Simulation summary

clean W(110), reaction Hf(NEtMe)4 → C12H31HfN4* + H* (by C-H scission; Hf(NEtMe)4 = tetrakis(ethylmethylamido)hafnium) at a full inhibitor layer of ethanol (bound by EtOH → C2H5O* + ½ H2; 6.7 per nm²), less one molecule per cell,, 1.48 nm² periodic slab model | r2SCAN+rVV10 (remark: not checked against measurements; the reference layer relaxed to a lower form) | transition-state energy (relative to the separated reactants) 0.96 eV | activation barrier (from the adsorbed state) 1.80 eV | shift of the transition-state energy by the inhibitor (inhibited less uninhibited surface, each at its best site) 4.37 eV | reaction energy (from the separated reactants to the adsorbed products) -0.03 eV
gas-phase dissociative ionization e⁻ + Se(NH2)(OiPr) → Se(NH2)⁺ + OiPr + 2 e⁻ | r2SCAN-D4//ωB97X-D3(BJ) (remark: not checked against measurements) | thermochemical threshold energy at 0 K 10.72 eV
OH-covered Cu2O(100) (5.6 bridging OH per nm²), a model for native Cu oxide, reaction OH* + EtOH → OEt* + H2O (EtOH = ethanol), 1.43 nm² supercell, gas pressure 10 Pa | transition-state theory on HSE06-D3(BJ)//r2SCAN+rVV10 (remark: r2SCAN+rVV10 missed its lab check on sticking probabilities; a lower path may exist) | Arrhenius activation energy of the reaction from the adsorbed state (250 °C) 0.88 eV | log10 of the rate constant of the reaction from the adsorbed state in s⁻¹ (250 °C) 3.6 | log10 of the reverse rate constant in s⁻¹ (250 °C) 5.1 | log10 of the reaction probability per collision (250 °C) -6.8
reaction 4/3 AlH3(N(CH3)3)(g) + RuCl4(g) → Ru(s) + 4/3 AlCl3(g) + 4/3 N(CH3)3(g) + 2 H2(g) | rev-vdW-DF2 (remark: this method missed its lab check, putting depositions too far uphill) | electronic reaction energy -5.90 eV | reaction free energy with each gas at 1 bar (200 °C) -7.28 eV | reaction free energy with each gas at 1 bar (300 °C) -7.55 eV | reaction free energy with each gas at 1 bar (400 °C) -7.82 eV
hydroxylated monoclinic HfO2(001), with 7.6 bridging OH per nm², after replacing 1.9 OH per nm² by Br, in-plane supercell area: 1.05 nm2 | r2SCAN+rVV10 | number of broken back bonds in the cell 0.0
Mg_Si in the Ru(0001)/a-SiO2/Ru(0001) stack with 1.1 excess O per nm², 2.8 Å from the outermost electrode plane at interface 1, site bonded to 4 O, 10.5×10¹³ cm⁻² | PBEsol (remark: one site in one model; not checked against measurements) | formation energy at the electrode's Fermi level (against hcp Mg and Si) 0.70 eV
S-site Cr in free-standing 2H-MoS2 single layer | dielectric-dependent range-separated hybrid r2SCAN | most stable charge with Fermi level in mid gap 0.00 e | highest stable charge 1 e | lowest stable charge -1 e
gas-phase reaction Al(CH2CHCH2)I2 → AlI + CH2CHCH2I | transition-state theory on PBE0-D3(BJ) with Lindemann falloff (remark: the same calculation in ωB97M-V missed its lab check on main-group rates; the saddle lies below the separated products; a bond opens before this saddle, over an unknown barrier) | log10 of an upper bound on the rate constant in s⁻¹ (300 °C, in 100 Pa of N2) -8.2
a-SiO2 with an OH site density of 4.1 sites/nm², bis(ethylcyclopentadienyl)ruthenium adsorbed on a full inhibitor layer of 1,2,4-triazole (bound by triazole + OH* → C2H2N3* + H2O; 3.4 per nm²), 1.45 nm² supercell, gas pressure 10 Pa | transition-state theory on rev-vdW-DF2//r2SCAN+rVV10 (remark: not checked against measurements; one patch of a glass that a learned potential made; the slab has a lower form; with estimated vibrations) | log10 of the equilibrium fractional coverage by the intact molecule, ignoring reactions (250 °C) -8.4
a-Si3N4 with 4.3 NH2/nm² and 4.3 NH/nm², reaction [C5H7O2]* + Ru(dmbd)(CO)3 → [C5H7O2]Ru(dmbd)(CO)2* + CO (Ru(dmbd)(CO)3 = tricarbonyl(2,3-dimethylbutadiene)ruthenium) at a full inhibitor layer of acetylacetone (enol) (bound by Hacac + NH2* → C5H7O2* + NH3; 3.4 per nm²), less one molecule per cell,, 1.16 nm² periodic slab model | r2SCAN+rVV10 (remark: an unconfirmed saddle; one patch of a glass that a learned potential made; the slab has a lower form) | reacting Ru-O distance at the transition state 2.66 Å | reacting Ru-C distance at the transition state 2.52 Å
gas-phase dissociative electron capture by Zn(O2CH)2 to give O2CH and the rearranged Zn(O2CH)⁻ anion | CCSD(T)//ωB97X-D3(BJ) (remark: not checked against measurements) | thermochemical threshold energy at 0 K 2.91 eV
gas-phase formation of CH3SiH(CH3)SiH3 and SiH3CH3 from SiH(CH3)3 and Si2H6 by silylation | transition-state theory with Eckart tunneling on ωB97M-V//ωB97X-D3(BJ) (remark: not checked against measurements) | log10 of the reaction probability per collision (100 °C, high-pressure limit) -54.4 | log10 of the reaction probability per collision (200 °C, high-pressure limit) -44.2 | log10 of the reaction probability per collision (300 °C, high-pressure limit) -37.4 | log10 of the reaction probability per collision (400 °C, high-pressure limit) -32.7
ferroelectric o-phase (Pca21) Hf0.5Zr0.5O2 (001) layer between two grounded W (110) contacts, thickness 8 cation layers, ordered alloy, bcc-W strained to the film's in-plane lattice, single domain, abrupt interfaces, cubic fluorite as the polarization reference, top interface enriched by 1/2 N per outermost cation, polarization pointing up | RPBE on r2SCAN+rVV10 geometries (remark: the same calculation in HSE06 missed its lab check) | electron barrier (interface that the polarization points away from) 1.42 eV | electron barrier (interface that the polarization points toward) 1.65 eV | hole barrier (interface that the polarization points away from) 2.74 eV | hole barrier (interface that the polarization points toward) 2.51 eV
B2 MgRh | PBEsol (remark: not checked against measurements) | ballistic conductance per area (across the (001) plane) 0.971 ×10¹⁵ S/m² | ballistic conductance per area (across the (110) plane) 0.982 ×10¹⁵ S/m² | ballistic conductance per area (across the (111) plane) 1.02 ×10¹⁵ S/m² | ballistic conductance per area (mean over all planes) 0.986 ×10¹⁵ S/m²
reaction Ta(CH3O)* → Ta* + CH3O* on N-terminated ε-TaN(10-11) | optB88-vdW//rev-vdW-DF2 (remark: this method puts whole depositions too far uphill) | reaction energy (each species adsorbed separately) 0.47 eV
(100) face of Si0.5Ge0.5, 2×1 reconstructed and covered with one hydrogen per dimer atom, after gaining 0.8 HCl units per square nanometer, recoil ejection of SiH2 from the surface, recoil group: whole SiH2, direction: outward normal, Si-Si bonds to surface: 2, depth of group's Si below highest atom: 1.84 Å, cell: 1.22 nm², temperature: 0 K | r2SCAN molecular dynamics (remark: not checked against measurements) | outward kinetic energy left to the SiH2 once it has escaped (estimated after a recoil of 6.202 eV) 0.13 eV | outward kinetic energy left to the SiH2 once it has escaped (estimated after a recoil of 7.483 eV) 1.72 eV
gaseous SnH(NH2), name: amidohydridotin | ωB97X-D3(BJ) | Sn-H distance (center to ligand) 1.771 Å | Sn-N distance 2.005 Å | H-Sn-N angle 92 degrees
clean Mo(110), Mo(CO)6 adsorbed on a full inhibitor layer of 1-hexyne (bound by BuCCH → C6H9* + ½ H2; 5.9 per nm²), less one molecule per cell,, 1.54 nm² periodic slab model | transition-state theory on r2SCAN+rVV10 (remark: not checked against measurements; with estimated vibrations) | log10 of the rate constant of molecular desorption in s⁻¹ (150 °C) 12.4
GaMe3 adsorbed on bare rutile SnO2(110), coverage 0.78 per nm², reacted: split into GaC2H6 (on O) and CH3 (on O), 1 Ga-C bond opened | r2SCAN+rVV10 (remark: not checked against measurements; electrons probably enter the slab's conduction band, so it's sensitive to the cell and method; depends on the slab's thickness; other products may be lower) | reactive adsorption energy from the gas (negative if exothermic) -3.10 eV
amorphous MoO3 with 4.1 OH per nm² (a model of molybdenum's native oxide), carrying the product of O-H* + MoO2Cl2 → O-MoO2Cl* + HCl, reaction MoO2Cl* + H2 → MoHO2* + HCl, 1.46 nm² supercell, gas pressure 10 Pa | transition-state theory on rev-vdW-DF2//r2SCAN+rVV10 (remark: not checked against measurements; an approximate top, which may be no true saddle; one patch of a glass that a learned potential made; the precursor's own reaction is doubtful; with estimated vibrations) | log10 of the net rate per site in s⁻¹, ignoring competing reactions (150 °C) -12.3 | log10 of the net rate per site in s⁻¹, ignoring competing reactions (250 °C) -9.4 | log10 of the net rate per site in s⁻¹, ignoring competing reactions (350 °C) -7.4 | log10 of the net rate per site in s⁻¹, ignoring competing reactions (450 °C) -6.0
polar orthorhombic (Pca21) Hf0.5Zr0.5O2 with Mg on 3.12% of the cation sites and compensating vacancies on 1.56% of the O sites, (111) film at -3% biaxial strain, one quasi-random Zr16Hf15MgO63 cell, single domain, axis 1 the long one and 3 along the polarization as counted from fluorite | LDA (remark: not checked against measurements) | piezoelectric constant d33,f of a clamped film (along its normal) -3.99 pm/V
o-Hf0.5Zr0.5O2 (Pca2₁, polar), (011) film, -3% biaxial strain, one Hf16Zr16O64 SQS | r2SCAN (remark: not checked against measurements) | lattice constant a 5.109 Å | lattice constant b 5.064 Å | lattice constant c 5.068 Å
bare NiSi(010), in the setting Pnma, whose b is the shortest axis, Cl atom (bonded to Ta, and to Ni of the surface; Cl-Ta 2.44 Å, Cl-surface Ni 2.31 Å) of intact adsorbed TaCl5, coverage 0.89 per nm² | PBEsol ΔSCF on r2SCAN+rVV10 geometries (remark: not checked against measurements; the thin slab distorts; the surface is metastable, as it has a lower form; at best metastable, as a reacted form is lower) | core-level Cl 2p3/2 binding-energy shift (relative to Cl bonded to Ta in gaseous TaCl5, 2.27 Å from its heavy neighbour, after adding the adsorbate-free surface's work function) -2.65 eV
ferroelectric o-phase (Pca21) Hf0.5Zr0.5O2 (001) layer between two grounded Zr (0001) contacts, thickness: 8 cation planes, alloy: ordered, electrodes: hcp Zr strained to the film, model: abrupt single-domain, P reference: cubic fluorite | LDA on r2SCAN+rVV10 geometries (remark: the same calculation in HSE06 missed its lab check; the electrode is strained by up to 6.6%; an electrode reconstructed) | electron barrier (interface that the polarization points away from) 0.65 eV | electron barrier (interface that the polarization points toward) 1.10 eV | hole barrier (interface that the polarization points away from) 3.33 eV | hole barrier (interface that the polarization points toward) 2.89 eV
H-capped silicon (100)-(2×1) surface, one H on each atom of the dimers, reaction Si-H* + MoO2Cl2 → Si-Cl* + MoHO2Cl, 1.18 nm² periodic slab model | rev-vdW-DF2//r2SCAN+rVV10 (remark: r2SCAN+rVV10 missed its lab check on barriers; a lower, reacted state exists) | activation barrier (from the adsorbed state) 0.93 eV
aqueous conversion of [WO2(OH)(H2O)3]⁺ (distorted octahedral, singlet) to [WO(OH)3(H2O)2]⁺ (octahedral, singlet), any H2O consumed or released counted as liquid water | r2SCAN-D4/SMD//B3LYP-D4 with no outer waters (remark: not checked against measurements) | standard Gibbs energy change at 25 °C -6.1 kJ/mol
perovskite-phase SrHfO3 with La occupying 1 of the Sr sites and N occupying 1 of the O sites in 8 formula units, most stable of the arrangements considered, mechanically free, symmetry Pm | r2SCAN+rVV10 (remark: not checked against measurements) | effective coordination number of La 7.3 | largest displacement of La from its ideal site 0.18 Å | mean bond length of Hf 2.083 Å | shortest bond of Hf 2.062 Å | effective coordination number of Hf 6 | largest displacement of Hf from its ideal site 0.04 Å
amorphous InGaZnO4 (cooled at 270 K/ps), In atom (neighbours O at 2.08, 2.12, 2.21, 2.24, 2.28 and 2.31 Å; nearest metal In at 3.17 Å; 5.89 Å from the defect) at an O vacancy holding one H (charge 0; as H on metal; the missing O was bonded to 1 In, 1 Ga and 2 Zn; nearest metals Ga at 1.8 Å, Zn at 2.1 Å, In at 2.4 Å, Zn at 2.6 Å and Ga at 2.6 Å) | r2SCAN (remark: a learned potential made the glass; this form is never the stable one in HSE06) | net s spin on the atom (in its PAW sphere) 0.002 electrons | net p spin on the atom (in its PAW sphere) 0.001 electrons | net d spin on the atom (in its PAW sphere) 0.001 electrons
Si DB backed by three N atoms near the GaN(1-100)/Si3N4 interface, 5.0 Å into the amorphous Si3N4 from interface 2, total charge 0, reaction: Si• + H2 → Si-H + H | r2SCAN+rVV10 + transition-state theory with a kT/h prefactor (remark: one path at one site in one model; the released atom ends up bonded, not free; an end point may not be fully relaxed; the bonds that change differ from those named; more than one step, with one saddle converged; not checked against measurements) | log10 of the zero-point-corrected forward rate per second (at 125 °C) 9.7 | log10 of the zero-point-corrected forward rate per second (at 400 °C) 11.3
a-In–Ga–Zn–O with cation ratio In:Ga:Zn = 1:3:2, Zn atom (bonded to 3 O at 1.88 to 1.92 Å), defect-free, melt-quenched sample 3 | LAK on r2SCAN geometries (remark: such values missed their lab check; a learned potential made the glass) | quadrupole coupling C_Q of ⁶⁷Zn 52.9 MHz
β-WP2, r2SCAN-relaxed structure, a < c < b | PBEsol + Boltzmann transport with a constant mean free path (remark: the same calculation in r2SCAN missed its lab check; so anisotropic that a polycrystal's value can lie far from the mean) | apparent carrier density from the size of the mean Hall coefficient at 295 K 0.948 ×10²² cm⁻³ | Hall mobility at 295 K per nm of mean free path 1.66 cm²/(V s)
amorphous In-Ga-Zn oxide (In:Ga:Zn = 1:1:2), O atom (bonded to 1 In, 1 Ga and 1 Zn; 2.62 Å from the defect) at interstitial H (charge -1; as a hydroxyl; nearest metals In at 2.5 Å, In at 2.6 Å, In at 2.8 Å, Zn at 2.8 Å and Ga at 3.0 Å) | r2SCAN (remark: not checked against measurements; a learned potential made the glass; metals trap two of the electrons, and in HSE06 such forms are almost never as stable as charge +1; includes a lasting rearrangement of the glass; without the cell's charged background, about 0.2 eV higher per unit of positive charge; with the core hole its sign may differ) | initial-state O 1s binding-energy shift (relative to its element's mean in the defect-free film) -0.28 eV | initial-state O 1s binding-energy shift (relative to the same atom without the defect) 0.44 eV